First-principles data

thermal atomic layer deposition of Ru on Ru(10-15) using CpRu(CO)2Et and H2O (doses: 10 Pa for 2 s then 100 Pa for 10 s, with 5 s purges) was studied in a mean-field microkinetic model on RPBE//rev-vdW-DF2 (worse than guessing on published processes) (remark: this model missed its lab check; every site acts as a step edge in the model; the precursor already loosens a ligand as it lands; the model has no sink for the precursor's carbon, so any that stays limits growth; no growth of Ru; that may be false, as this functional puts deposition too far uphill), where its net Ru atom uptake per ALD cycle at 100 °C equals 0.00 atoms/nm², its net Ru atom uptake per ALD cycle at 200 °C equals 0.00 atoms/nm² and its net Ru atom uptake per ALD cycle at 300 °C equals 0.15 atoms/nm².